{"formula": "gaseous SiCpF2", "case": "name: (cyclopentadienyl)difluorosilicon", "xc": "PBE0-D3(BJ)//ωB97X-D3(BJ)", "remark": "not checked against measurements", "EA_adiab [eV]": 2.12, "negative-ion vertical detachment energy [eV]": 2.89}
{"formula": "gaseous Fe(CO)5", "case": "name: pentacarbonyliron", "xc": "r²SCAN-D4//ωB97X-D3(BJ)", "remark": "not checked against measurements; the double hybrid and the other functionals disagree; another form is lower in this method", "adiabatic electron affinity EA_ad (anion fragments into a weakly bound complex) [eV]": 0.83}